DFT results

- Ba₂HgGe in Fm3̄m, #225: r2SCAN+rVV10 crystal density 6.75 g/cc, E_hull (compound itself excluded from the hull) 14 meV atom⁻¹, E_coh per atom 2.97 eV/atom, Fermi-level density of states 0.05 per eV per atom
- LiAlGeSi₆As₂ in P2₁/m, #11: HSE06 lattice thermal conductivity along the most conductive direction at room temperature from the Boltzmann transport equation with HSE06 18.29 W/m-K
- NaInSb₃As in Pnma, #62: HSE06 theoretical energy band gap 0.71 eV
- YNbO₃ in Pca2₁, #29: HSE06 theoretical smallest valence-to-conduction band separation at the same k-point 2.25 eV, theoretical band gap with SOC 2.22 eV
- Zr₄MoTc₇ in P3̄m1, #164, spin-orbit: if heavy: isotropic Eliashberg theory in r2SCAN Tc from the isotropic Eliashberg equations using r2SCAN with any SOC correction applied 15.1 K
- BaCu₆O₄ in Pbcn, #60: r2SCAN+U bulk elastic modulus 60 GPa
- CuHg₂InS₄ in I4̄2m, #121: HSE06 theoretical smallest valence-to-conduction band separation at the same k-point 0.76 eV, theoretical band gap with SOC 0.74 eV, crystal density 6.21 g/cc, E_hull (compound itself excluded from the hull) 5 meV atom⁻¹
- delafossite CuInO2 in R-3m: r2SCAN+U crystal density 6.37 g/cc, E_hull (compound itself excluded from the hull) 10 meV atom⁻¹